According to r2SCAN, Zn3Mo2Sc4C3 (C2/c) has a formation energy from the elements of -0.46 eV atom⁻¹.

At the r2SCAN level, IrRhSr2O8 (P-1) shows a formation energy from the elements of -1.53 eV atom⁻¹.

At the r2SCAN level, VIr (Cmmm) shows a formation energy from the elements of -0.58 eV atom⁻¹.

According to r²SCAN+rVV10, In2ScLiCl6 (Fm-3m) has a formation energy from the elements of -1.84 eV atom⁻¹.

According to r²SCAN+U, TiMnLi4O6 (C2) has a formation energy from the elements of -2.53 eV atom⁻¹.

At the r²SCAN+rVV10 level, AgCe2Cs3Se6 (C2/m) shows a formation energy from the elements of -1.52 eV atom⁻¹.

According to r²SCAN+rVV10, LiTmIn2Cl6 (P21/c) has a formation energy from the elements of -1.92 eV atom⁻¹.

At the r2SCAN level, Zn2Ir2Mo (Cmmm) shows a formation energy from the elements of -0.25 eV atom⁻¹.

At the r²SCAN+rVV10 level, C5H11Cl2NO2PtS (P1) shows a formation energy from the elements of -0.45 eV atom⁻¹.

According to r²SCAN+rVV10, TlInICl (R3m) has a formation energy from the elements of -0.79 eV atom⁻¹.

According to r2SCAN, Ru3La2Ge (R-3m) has a formation energy from the elements of -0.38 eV atom⁻¹.

At the r²SCAN+U level, CuAgNaF6 (P4_2nm) shows a formation energy from the elements of -1.83 eV atom⁻¹.

At the r²SCAN+rVV10 level, KLiY2Cl8 (P2/m) shows a formation energy from the elements of -2.50 eV atom⁻¹.

According to r2SCAN, Al3Mg4 (P6/mmm) has a formation energy from the elements of 0.02 eV atom⁻¹.

At the r2SCAN level, Cs2SrMgF6 (P4/mmm) shows a formation energy from the elements of -3.54 eV atom⁻¹.

At the r²SCAN+rVV10 level, C20H13I (R-3) shows a formation energy from the elements of 0.05 eV atom⁻¹.

According to r2SCAN, Ga2Mo3O12 (Pbcn) has a formation energy from the elements of -2.08 eV atom⁻¹.

At the r2SCAN level, UB2C (R-3m) shows a formation energy from the elements of -0.49 eV atom⁻¹.

At the r²SCAN+rVV10 level, Ga5La10Cl4 (I4/mcm) shows a formation energy from the elements of -1.26 eV atom⁻¹.

According to r2SCAN, quaternary Heusler GaNiCoMn has a formation energy from the elements of -0.37 eV atom⁻¹.

According to r²SCAN+rVV10, Pt3Y8AsTe4 (R-3m) has a formation energy from the elements of -1.48 eV atom⁻¹.

At the r2SCAN level, ScSrSi (P4/nmm) shows a formation energy from the elements of -0.57 eV atom⁻¹.

According to r2SCAN, Al4GaCu (I4_1/amd) has a formation energy from the elements of -0.09 eV atom⁻¹.

According to r²SCAN+rVV10, Sr5Bi2 (C2/c) has a formation energy from the elements of -0.77 eV atom⁻¹.

At the r²SCAN+rVV10 level, C12H18O7 (P-1) shows a formation energy from the elements of -0.46 eV atom⁻¹.

According to r2SCAN, BiCuPd2 (P4/mmm) has a formation energy from the elements of -0.08 eV atom⁻¹.

At the r2SCAN level, La2PdAl7 (I41md) shows a formation energy from the elements of -0.61 eV atom⁻¹.

According to r²SCAN+rVV10, MnCuTe2 (P-4m2) has a formation energy from the elements of -0.26 eV atom⁻¹.

According to r2SCAN, Sr4Al6PoO12 (I-43m) has a formation energy from the elements of -3.21 eV atom⁻¹.

According to r²SCAN+U, CeLa3Rb4O8 (R-3m) has a formation energy from the elements of -2.91 eV atom⁻¹.

According to r2SCAN, FeMnScB2 (I-4m2) has a formation energy from the elements of -0.48 eV atom⁻¹.

According to r2SCAN, TlSr2Na2 (I4/mmm) has a formation energy from the elements of -0.22 eV atom⁻¹.